Compound  Symmetry  System  lab value  Functional  Remark  ΔH_f [eV/atom]
In2Sn2Te5  P-3m1  -  -  vdW-DF2  -  -0.3
Si2Ge  P63/mmc  -  -  r2SCAN meta-GGA  -  0.8
ZnMg4SeTe4  R3m  -  -  AM05  doubtful: it includes the strain energy of another functional's geometry  -0.8
Al4CuCo2Ru  R-3m  -  -  DFT-LDA  -  -0.5
Cs2LiCrH6  P-3m1  spins ferromagnetic  -  DFT-LDA  -  -0.3
Ga4InP4Sb  Cm  -  -  r2SCAN meta-GGA  -  -0.4
VSnSe4  C2/m  -  -  r²SCAN+rVV10  doubtful: it includes the strain energy of another functional's geometry  -0.6
InTlZn3Se6  R3  -  -  DFT (PBEsol)  -  -0.5
Mo4GaTe4Se4  F-43m  -  -  DFT-LDA  doubtful: it includes the strain energy of another functional's geometry  -0.5
Al2CS  P-4m2  -  -  HSE06 hybrid DFT  doubtful: it includes the strain energy of another functional's geometry  -0.6
Pb3SnNa4Br12  I4/m  -  -  r2SCAN meta-GGA  -  -1.3
TaMo2TiSi4  Pmm2  -  -  RPA@r²SCAN  doubtful: it includes the strain energy of another functional's geometry  -0.3
Zr3TiC2Sn2  P3m1  -  -  DFT-LDA  doubtful: it includes the strain energy of another functional's geometry  -0.8
InN  F-43m  -  InN (wurtzite, P63mc): formation enthalpy = -21 kJ/mol (298 K)  PBEsol+D3(BJ)  -  -0.2
C6H6N2OS2  P21  -  -  rVV10  -  -0.1
PtPd2Yb  P4/mmm  -  -  r2SCAN meta-GGA  doubtful  -0.8
Ba2CdH6  I4/mmm  -  -  HSE06 hybrid DFT  doubtful: it includes the strain energy of another functional's geometry  -0.4
TiBa3O5  P-43m  -  -  r2SCAN meta-GGA  -  -3.1
Ru2AgCu4  R3m  -  -  r2SCAN meta-GGA  -  0.3
AuZr3  P4/mmm  -  -  RPA@r²SCAN  -  -0.3
ZnHgSi2O6  P3m1  -  -  DFT-LDA  doubtful: it includes the strain energy of another functional's geometry  -1.7
Ba3P2O2Se6  P-3m1  -  -  MACE-MPA-0 (machine-learned potential)  -  -1.5
PtTeO  P4/mmm  -  -  HSE06 hybrid DFT  doubtful: it includes the strain energy of another functional's geometry  0.1
Co3Ca2As4  P4mm  -  -  DFT-LDA  -  -0.7